Simulation summary

At the LDA on r2SCAN+rVV10 geometries level, a shorted capacitor of polar (Pca21) Hf0.5Zr0.5O2 (001) between Ti-ended TiN(111) electrodes (8 cation planes thick, ordered alloy, rock-salt TiN strained to fit the film, abrupt single-domain model, polarization counted from cubic fluorite, with La in place of all the outermost cations and 1/2 O removed for each outermost cation at its top interface) (remark: not checked against measurements; sensitive to spin; such voltages were far off in lab checks, mostly with the wrong sign) shows a built-in potential difference at zero D field (electron SBH, top minus bottom) of 0.81 V.

At the optB86b-vdW on r2SCAN geometries level, Ga diffusing by the vacancy mechanism in Ni3Si (space group Pm-3m) (substitutional on the Ni site, paired with V_Ni) (remark: the same calculation in r2SCAN missed its lab check; an upper bound) shows an Ea for diffusion at constant cv of 0.76 eV.